1. amorphous InGaZnO4 of low density (5.24 g/cm³), O atom (bonded to 2 Ga and 1 Zn at 1.83 to 1.94 Å), defect-free, quenched sample 4: LAK on r2SCAN geometries (remark: such values missed their lab check; a learned potential made the glass) quadrupole coupling C_Q of ¹⁷O 4.50 MHz